Simulation summary

DFT-HSE06 gives Ag2HfS2Se (C2/m) a heat of formation of -0.9 eV atom⁻¹.